Computed values

Compound	Symmetry	System	Theory	Remark	Result
N8 Ti3 Y5	R-3m	ε = +1.6% along [1-100], all other strain components zero	DFT (LDA)	-	mean density of states in a window of roughly ±0.4 eV centred on EF 0.289 states/eV per atom
Tl4Sb3PS4	Cm	-	DFT (r2SCAN)	doubtful: it includes the strain energy of another functional's geometry	formation enthalpy -0.20 eV/atom
Pt2 Sn1 Y1	P6_3/mmc	uniaxial [1-100] strain of -1.5%	DFT-PBEsol	-	computed bandgap energy 0.00 eV
PtZn	Pmmn	-	SevenNet-l3i5 (machine-learned potential)	-	formation enthalpy -0.46 eV/atom